## Ti2InC (No. 194), biaxial ε∥ = -1.5%, (11-20) plane
PBEsol results
density of states within about 0.2 eV of the Fermi level: 0.305 states/eV per atom
energy relative to the unstrained cell: 6.891 meV/atom
mean in-plane stress, positive in tension: -5.003 GPa

## TiNi (No. 129)
PBE results
density of states within about 0.2 eV of the Fermi level: 1.222 states/eV per atom

## Sb4Se2STe3 (No. 8)
PBEsol+D3(BJ) results
remark: doubtful: the average over energy may be far from the value at the Fermi level itself, and can even change the other way
density of states within about 0.2 eV of the Fermi level: 0.197 states/eV per atom

## AgInSe2 (No. 129), biaxial ε∥ = -3%, (001) plane
RPBE results
density of states within about 0.2 eV of the Fermi level: 0.217 states/eV per atom

## PdPt5Ge3 (No. 38)
PBE results
density of states within about 0.2 eV of the Fermi level: 0.230 states/eV per atom

## RuIrSi4 (No. 166)
PW91 results
density of states within about 0.2 eV of the Fermi level: 0.542 states/eV per atom

## TaAl3 (No. 123)
PBE results
density of states within about 0.2 eV of the Fermi level: 0.420 states/eV per atom
mean Fermi velocity: 5.889 10⁵ m/s

## AuBiTe2 (No. 156)
revPBE results
density of states within about 0.2 eV of the Fermi level: 0.272 states/eV per atom

## MnCo3PbGa3 (No. 146), biaxial ε∥ = -2%, (0001) plane
PW91 results
remark: doubtful
density of states within about 0.2 eV of the Fermi level: 0.427 states/eV per atom
spin polarisation near the Fermi level: -15.37 %

## Al3N2Sb (No. 156)
LDA results
density of states within about 0.2 eV of the Fermi level: 0.201 states/eV per atom

## Ti6GaBSb (No. 174), under 12 GPa pressure
r2SCAN results
density of states within about 0.2 eV of the Fermi level: 0.547 states/eV per atom

## ZrWS4 (No. 10)
LDA results
density of states within about 0.2 eV of the Fermi level: 0.534 states/eV per atom

## TaWB2 (R-3m), on the lattice of TaWC2
PBEsol results
density of states within about 0.2 eV of the Fermi level: 0.323 states/eV per atom
mean Fermi velocity: 5.418 10⁵ m/s

## GdAuIn (No. 189)
PBE results
remark: doubtful
density of states within about 0.2 eV of the Fermi level: 0.507 states/eV per atom
spin polarisation near the Fermi level: -25.13 %

## CaCdSn2 (No. 123), biaxial ε∥ = +2.4%, (001) plane
revTPSS results
density of states within about 0.2 eV of the Fermi level: 0.396 states/eV per atom
energy relative to the unstrained cell: 5.472 meV/atom
mean in-plane stress, positive in tension: 1.968 GPa

## PtCu2Al6 (No. 139), under 3 GPa pressure
MS2 results
density of states within about 0.2 eV of the Fermi level: 0.291 states/eV per atom

## PdO2 (P42/mnm)
r2SCAN results
density of states within about 0.2 eV of the Fermi level: 0.710 states/eV per atom

## Li2PtGa (No. 216)
PBEsol results
density of states within about 0.2 eV of the Fermi level: 0.335 states/eV per atom
mean Fermi velocity: 8.699 10⁵ m/s
Drude plasma energy (mean over directions): 7.433 eV
resistivity times mean free path, ρλ (mean over directions): 8.528 10⁻¹⁶ Ω m²

## CuSnAl2S5 (No. 156), under 8 GPa pressure
rev-vdW-DF2 results
density of states within about 0.2 eV of the Fermi level: 0.331 states/eV per atom

## CoCu2 (No. 164), fixed PtCu2 cell
LDA (VWN) results
density of states within about 0.2 eV of the Fermi level: 1.022 states/eV per atom
mean Fermi velocity: 3.248 10⁵ m/s
spin polarisation near the Fermi level: -65.55 %
largest spin moment on one atom: 1.730 μB

## WSiC2 (No. 156), biaxial ε∥ = -2.4%, (10-10) plane
PBEsol results
density of states within about 0.2 eV of the Fermi level: 0.356 states/eV per atom

## Pt2GeSi (Pmc21), -1% biaxial strain in the (001) plane
PBEsol results
density of states within about 0.2 eV of the Fermi level: 0.231 states/eV per atom
energy relative to the unstrained cell: 2.530 meV/atom
mean in-plane stress, positive in tension: -2.596 GPa

## HgZnAl6 (P4/mmm), -2.4% biaxial strain in the (110) plane
WC results
density of states within about 0.2 eV of the Fermi level: 0.364 states/eV per atom

## NdLaBr4, two-dimensional crystal
PBEsol results
density of states within about 0.2 eV of the Fermi level: 1.005 states/eV per atom
spin polarisation near the Fermi level: 74.64 %
largest spin moment on one atom: 3.425 μB